LiYGa4 [P-6m2], conduction-band electrons by HSE06 + SOC => thermopower at 900 K for a doping level of 1e+18 cm⁻³ -33 uV/K, thermopower at 900 K for a doping level of 1e+19 cm⁻³ -33 uV/K, thermopower at 900 K for a doping level of 1e+20 cm⁻³ -39 uV/K, thermopower at 900 K for a doping level of 1e+21 cm⁻³ -64 uV/K